DFT results

rVV10 run on MoW₂ZrS₈ (#8), neutral point defect Liᵢ, relative to the pure elements, supercell of 24 atoms (remark: doubtful: the cells may differ in a second way, such as a distortion that only some of them made, so their differences needn't come from the stated change) finished: defect formation energy = -2.16 eV
optB88-vdW run on AgIrZrSc (#216), neutral point defect V_Ir, relative to the pure elements, supercell of 32 atoms (remark: doubtful: it includes the strain energy of another functional's geometry) finished: defect formation energy = 3.14 eV
r2SCAN+D3(BJ)-ATM+SOC run on WTiC2 (Pmm2), neutral Ti-on-W antisite, 32-atom cell, from the pure elements (remark: doubtful: it includes the strain energy of another functional's geometry) finished: defect formation energy = -0.57 eV
BLYP run on AlGa₇P₈ (#8), neutral point defect Liᵢ, relative to the pure elements, supercell of 32 atoms (remark: doubtful: it includes the strain energy of another functional's geometry) finished: defect formation energy = 0.83 eV
r2SCAN+SOC run on Mo₄W₃ (#139), neutral point defect V_W (next to 4 Mo and 4 W), in the tungsten-rich limit, using a cell of 35 atoms finished: defect formation energy = 3.40 eV
HSE06 hybrid DFT run on Zr₅Sb₃P (#193), neutral point defect V_P, relative to the pure elements, supercell of 36 atoms (remark: doubtful: it includes the strain energy of another functional's geometry) finished: defect formation energy = 1.70 eV
DFT (PBEsol) run on Ti6PtIn (Pm-3), neutral O interstitial, 32-atom cell, from the pure elements finished: defect formation energy = -4.11 eV
SevenNet-l3i5 (machine-learned potential) run on Zn₆AuIr₅ (#71), neutral point defect V_Ir (site 1 of 3), relative to the pure elements, supercell of 24 atoms finished: defect formation energy = -0.02 eV
DFT (PBEsol) run on Y3Ir7Ni2 (C2/m), neutral Y vacancy (20-fold site), 36-atom cell, from the pure elements finished: defect formation energy = 5.81 eV
DFT (PBEsol) run on Zn₄Cu₃La₂Mg (#115), neutral point defect V_Cu (8-fold site), relative to the pure elements, supercell of 30 atoms finished: defect formation energy = 0.88 eV
DFT (PBEsol) run on BiRb₃F₆ (#146), neutral point defect Oᵢ, relative to the pure elements, supercell of 30 atoms finished: defect formation energy = 2.37 eV
HSE06 hybrid DFT run on Zr₅N₅O₂ (#12), neutral point defect V_O, relative to the pure elements, supercell of 36 atoms (remark: doubtful: it includes the strain energy of another functional's geometry) finished: defect formation energy = 6.08 eV
MS-PBEl run on MgAc2O4 (I4/mmm), neutral Ac vacancy, 35-atom cell, from the pure elements (remark: doubtful: it includes the strain energy of another functional's geometry) finished: defect formation energy = 10.60 eV
PET-OMat-S (machine-learned potential) run on Mo₆W₅Ta (#71), neutral point defect Mo_W (site 2 of 3), relative to the pure elements, supercell of 24 atoms finished: defect formation energy = 0.03 eV
mBEEF run on V4CrMn (P4/mmm), neutral Mn-on-V antisite (next to 1 Cr, 4 Mn and 9 V), 24-atom cell, from the pure elements (remark: doubtful: it includes the strain energy of another functional's geometry) finished: defect formation energy = 0.64 eV
r2SCAN+D3(BJ) run on Mg2Ag3Cd3 (P-6m2), neutral Cd vacancy, 24-atom cell, from the pure elements (remark: doubtful: it includes the strain energy of another functional's geometry) finished: defect formation energy = 0.91 eV
PET-OMat-S (machine-learned potential) run on Al₃VZr₂ (#166), neutral point defect Vac_Al, relative to the pure elements, supercell of 24 atoms finished: defect formation energy = 2.63 eV
r2SCAN meta-GGA run on Ti3Mo2Cu (P4/mmm), neutral Ti vacancy (next to 8 Mo and 6 Ti), 24-atom cell, from the pure elements finished: defect formation energy = 4.15 eV
DFT-LDA run on TiZr₂Pb₃O₉ (#156), neutral point defect V_O (next to 1 Ti), relative to the pure elements, supercell of 30 atoms (remark: doubtful: it includes the strain energy of another functional's geometry) finished: defect formation energy = 5.09 eV
DFT-LDA run on HgCr₂O₄ (mercury chromite) (#141), neutral point defect Hᵢ, relative to the pure elements, supercell of 28 atoms (remark: doubtful: it includes the strain energy of another functional's geometry) finished: defect formation energy = 0.59 eV
r2SCAN meta-GGA run on In8N5As3 (P3m1), neutral N vacancy (site 1 of 5), 48-atom cell, from the pure elements finished: defect formation energy = 0.48 eV
SevenNet-l3i5 (machine-learned potential) run on AgBa₆N (#148), neutral point defect V_Ba, relative to the pure elements, supercell of 32 atoms finished: defect formation energy = 0.40 eV
DFT (PBEsol) run on Pd₅VAs (#123), neutral point defect Vac_As, relative to the pure elements, supercell of 28 atoms finished: defect formation energy = 1.75 eV
r2SCAN+SOC run on Ga₂Au₂Sr (#129), neutral point defect V_Ga (5-fold site), relative to the pure elements, supercell of 30 atoms (remark: doubtful: it includes the strain energy of another functional's geometry) finished: defect formation energy = 1.24 eV
DFT (PBEsol) run on AlRuU (#189), neutral point defect Alᵢ, relative to the pure elements, supercell of 27 atoms (remark: doubtful: a label or description may not fit the structure that was computed) finished: defect formation energy = 0.56 eV
PET-OMat-S (machine-learned potential) run on In₇ScN₈ (#12), neutral point defect Liᵢ, relative to the pure elements, supercell of 32 atoms finished: defect formation energy = 1.57 eV
r2SCAN meta-GGA run on V₂Ti₃ZrSi₆ (#6), neutral point defect Si_Ti (next to 8 Si and 4 Ti), relative to the pure elements, supercell of 24 atoms finished: defect formation energy = 2.03 eV
TM run on Hf3TiC2N2 (P4/mmm), neutral C vacancy (next to 6 Hf), 32-atom cell, from the pure elements (remark: doubtful: it includes the strain energy of another functional's geometry) finished: defect formation energy = 2.03 eV
DFT (PBEsol) run on AlRu₆Ti₅ (#71), neutral point defect V_Ti (site 1 of 3), relative to the pure elements, supercell of 24 atoms finished: defect formation energy = 4.96 eV
SevenNet-l3i5 (machine-learned potential) run on Cu₃CaS₃ (#148), neutral point defect Cu_S, relative to the pure elements, supercell of 28 atoms finished: defect formation energy = 2.29 eV
HSE06 hybrid DFT run on Nb₃Ta₁₃ (#38), neutral point defect V_Ta (site 3 of 7), in the tantalum-rich limit, using a cell of 32 atoms (remark: doubtful: it includes the strain energy of another functional's geometry) finished: defect formation energy = 2.85 eV
BLYP run on Ga₂Ag₇Mg₃ (#139), neutral point defect V_Mg (12-fold site), relative to the pure elements, supercell of 24 atoms (remark: doubtful: it includes the strain energy of another functional's geometry) finished: defect formation energy = 1.09 eV